DFT results

Within PBEsol, H4PbAsCl3 (R3) (remark: without LO-TO splitting) is found to have a top zone-centre optical mode of 2248 1/cm.
Mg2Si2SbPAs2 (#5) was studied in r2SCAN, where its computed Eg equals 1.3 eV.
Within SCAN, Sc3As2Se (#164) is found to have a mean atomic volume of 20 Å³ per atom.
Within PET-MAD-S 1.6 (machine-learned potential), HfAl2ZnN4 (#121) is found to have a mean atomic volume of 12 Å³ per atom.
Within GFN1-xTB (tight binding), hexagonal diamond Si is found to have a computed Eg (direct) of 0.865 eV. When Si (diamond, Fd-3m) is measured, the smallest direct gap is 3.45 eV (single crystal, onset of direct transitions).
Within HSE06, MnNaCs2H6 (#164) ((0001) biaxial strain, ε∥ = +3%, ε⊥ = 0) is found to have a maximum local spin moment of 2.141 Bohr magnetons.
Within HSE06, ZnV4C2As (#187) (-0.75% strain applied along the [11-20] axis) is found to have a mean atomic volume of 12 Å³ per atom.
TlInSn2Bi2 (P1) was studied in PET-OMat-S (machine-learned potential), where its Hill shear modulus equals 8.32 GPa, its E_VRH equals 23.25 GPa, its frequency of the highest optical mode at Γ in the computed cell equals 91.56 1/cm, its relative energy vs. Pm ordering equals 0.514 meV per atom, its Hill-averaged Poisson ratio equals 0.397 and its longitudinal wave speed cL in a polycrystal equals 2.340 km/s.